Q: What does HSE06+D3(BJ) give for ZrAuCl$_{6}$ (P$\bar{1}$) (-3% biaxial strain parallel to (010), zero out-of-plane strain)?
A: The N(E) within ~0.2 eV of E$_{F}$ is 0.507 states/eV per atom, the E$_{strained}$ − E$_{unstrained}$ is 13.17 meV per atom and the average in-plane stress (σ$_{xx}$ + σ$_{yy}$)/2 (tensile > 0) is -3.089 GPa.

Q: What does DFT (r2SCAN) give for In$_{2}$GaNSb$_{2}$ (P3m1) ((11$\bar{2}$0)-plane biaxial strain: +1.5%) (remark: doubtful: the average over energy may be far from the value at the Fermi level itself, and can even change the other way)?
A: The N(E) within ~0.2 eV of E$_{F}$ is 0.185 states/eV per atom.

Task: estimate the DFT (r2SCAN) result for HfGaSi (Imma).
Answer: N(E) within ~0.2 eV of E$_{F}$ 0.565 states/eV per atom, direction-averaged Drude plasma frequency 5.708 eV and orientationally averaged ρλ figure of merit 9.388 10⁻¹⁶ Ω m²

Task: estimate the AM05 result for InSc (P4/mmm).
Answer: N(E) within ~0.2 eV of E$_{F}$ 1.002 states/eV per atom and avg. Fermi velocity v$_{F}$ 2.940 10⁵ m/s

Task: estimate the DFT (r2SCAN) result for Cr$_{3}$N$_{2}$ (R$\bar{3}$m) (-2.4% axial strain along [1$\bar{1}$00] at fixed cross-section).
Answer: N(E) within ~0.2 eV of E$_{F}$ 0.675 states/eV per atom, E$_{strained}$ − E$_{unstrained}$ 9.583 meV per atom and longitudinal stress in uniaxial tension (+) or compression (−) -15.28 GPa

Q: What does r²SCAN+SOC give for CuPd$_{2}$Al$_{4}$ (Cmmm)?
A: The N(E) within ~0.2 eV of E$_{F}$ is 0.259 states/eV per atom.

Q: What does r²SCAN+SOC give for Ti4CN3 (P-3m1)?
A: The N(E) within ~0.2 eV of E$_{F}$ is 0.330 states/eV per atom.

Q: What does mBEEF give for Ag$_{3}$Al (R$\bar{3}$m) (remark: doubtful)?
A: The N(E) within ~0.2 eV of E$_{F}$ is 0.237 states/eV per atom and the avg. Fermi velocity v$_{F}$ is 10.21 10⁵ m/s.

Q: What does rMS-RPBEl give for YMoGe (P4/nmm)?
A: The N(E) within ~0.2 eV of E$_{F}$ is 0.675 states/eV per atom, the spin polarisation in the vicinity of the Fermi level is -37.50 % and the largest on-site spin moment is 0.162 Bohr magnetons.

Q: What does OFR2 give for WPt$_{2}$Ni (I4/mmm)?
A: The N(E) within ~0.2 eV of E$_{F}$ is 0.680 states/eV per atom and the avg. Fermi velocity v$_{F}$ is 3.519 10⁵ m/s.

Task: estimate the r²SCAN+rVV10 result for WFeCoSi (F$\bar{4}$3m) (constrained to the NbFeCoSi lattice).
Answer: N(E) within ~0.2 eV of E$_{F}$ 0.453 states/eV per atom, avg. Fermi velocity v$_{F}$ 4.208 10⁵ m/s, spin polarisation in the vicinity of the Fermi level 79.14 % and largest on-site spin moment 1.523 Bohr magnetons

Q: What does DFT (LDA) give for Hf$_{2}$Sn (I4/mmm) (constrained to the Ti$_{2}$Sn lattice)?
A: The N(E) within ~0.2 eV of E$_{F}$ is 0.522 states/eV per atom and the avg. Fermi velocity v$_{F}$ is 3.347 10⁵ m/s.